Simulation summary

KMnP in P4/nmm was studied in r2SCAN+rVV10, where its ΔE_hull equals 0.0 meV/atom, its cohesive energy (E_coh) equals 3.34 eV/atom and its theoretical density equals 3.11 g cm⁻³.

Tb4HfAl15 in R-3m was studied in r2SCAN, where its Bader partial charge averaged over Tb sites equals 1.05 e, its Bader partial charge averaged over Hf sites equals 0.94 e and its Bader partial charge averaged over Al sites equals -0.34 e.

Within r2SCAN+rVV10, C13H11Cl2N in P-1 is found to have a hole mass m_h at 23° off the b-axis of 6.5 m0, a m_h at 4° to [001] of 20 m0 and a m* of holes at 3° from the normal to (100) of 47 m0.

TlIr(SO4)2 in P-3 was studied in r2SCAN, where its electron effective mass m* equals 7.80 m0.

La3RhGa3Si2 in P-62m was studied in r2SCAN, where its free-carrier plasma frequency equals 2.60 eV, its Fermi-surface rms average of v_F equals 4.18 ×10⁵ m/s, its figure of merit ρ_0λ equals 32.4 ×10⁻¹⁶ Ω m², its lowest Drude plasma frequency equals 2.26 eV, its max. plasma freq. equals 3.16 eV and its ρλ product along the best axis equals 20.1 ×10⁻¹⁶ Ω m².

Within r2SCAN+rVV10, ordered Cs0.5Rb2.5Bi in P3m1 is found to have a calculated minimum direct band gap of 0.32 eV and a calculated energy gap including spin-orbit interaction of 0.00 eV.

Ni5Pt2 in C2/c was studied in r2SCAN, where its enthalpy of formation equals -0.04 eV/atom.

Within r2SCAN, CsCaRhF6 in Imma is found to have a number of electrons in occupied 5p states per Cs atom of 6.0, a centroid of the occupied Cs 5p PDOS (E_VBM = 0) of -7.11 eV, a number of electrons in occupied 4d states per Rh atom of 7.0, a centroid of the occupied Rh 4d PDOS (E_VBM = 0) of -2.01 eV, a number of electrons in occupied 2p states per F atom of 5.7 and a centroid of the occupied F 2p PDOS (E_VBM = 0) of -4.02 eV.

Within r2SCAN, PtBiAs in P213 is found to have a free-carrier plasma frequency of 2.10 eV, a Fermi-surface rms average of v_F of 5.79 ×10⁵ m/s and a figure of merit ρ_0λ of 69.7 ×10⁻¹⁶ Ω m².

Within r2SCAN+rVV10, Ga4SnSe7 in Pc is found to have an electron effective mass m* of 0.31 m0.

Within r2SCAN, La8Al2Si in C2/m is found to have a density of states at the Fermi energy of 0.83 per eV per atom.

Within r2SCAN+rVV10, La6CuSb2 in P-62m is found to have a density of states at the Fermi energy of 0.79 per eV per atom.